First-principles data

compound  symmetry  case  method  remark  γ_surf [J m-2]
(100)-oriented ordered GeS₀.₅Te₀.₅ surface  P2₁/m, no. 11  17.3 Å thick film  MACE-MPA-0 (machine-learned potential)  doubtful: the cells may differ in a second way, such as a distortion that only some of them made, so their differences needn't come from the stated change  0.04
L12 Ni3Ge  Pm-3m  (311) surface, 5.3 Å film  BEEF-vdW  doubtful: it includes the strain energy of another functional's geometry  1.95
HfCu2  P6/mmm  (10-11) surface, 11.2 Å film  GGA-PBEsol  -  1.90
(100)-oriented Ta₃Si surface  I4̄, no. 82  10.2 Å thick film  HSE06 hybrid DFT  doubtful: it includes the strain energy of another functional's geometry  2.99
(110)-oriented MgRhCoSi surface  F4̄3m, no. 216  8.2 Å thick film  DFT-LDA  doubtful: it includes the strain energy of another functional's geometry  1.75
(100)-oriented Cs₃H₂F surface  I4/mmm, no. 139  6.5 Å thick film  HSEsol  doubtful: it includes the strain energy of another functional's geometry  0.25
(311)-oriented L12 PdCu₃ surface  -  6.6 Å thick film  r2SCAN meta-GGA  -  1.83
(001)-oriented tetragonal cesium superoxide surface  I4/mmm, no. 139  17.9 Å thick film  CHGNet 0.3.0 (machine-learned potential)  -  0.10